Calculated properties

Task: estimate the r²SCAN+rVV10 result for the band of the Si-H stretch of SiH2 bonded to two Si (the higher in wavenumber of 2 such; one mode per cell) at the reacting site before the step H* + H* → H2(g) (with one atom from each of two neighbouring top atoms that aren't dimerised (SiH-H and GeH-H); each site atom also has an outer H) on H-covered Si(001)-2×1 (2.4 nm² cell) (remark: not checked against measurements; this method's intensities are noisy on Si and Ge, and weak ones by twofold or more).
Answer: infrared band strength per cell for out-of-plane polarisation 10 km/mol

Task: estimate the rev-vdW-DF2 result for the band of the bend of OH bonded to Si (mixed with the Si-O stretch of OH bonded to Si; the 2nd highest in wavenumber of 3 such; 4 modes per cell) at the reacting site after the step Hf-O-H* + ZrCl4 → Hf-O-ZrCl3* + HCl (earlier: HfCl4 binds at O-H and loses Cl as HCl, then H2O replaces the grafted group's Cl with OH, releasing HCl (three times)) on α-cristobalite SiO2(101) surface with 4.9 single silanol groups per nm² (lateral cell size 1.6 nm²) (remark: not checked against measurements; the product may have lower forms).
Answer: infrared band strength per cell for out-of-plane polarisation 160 km/mol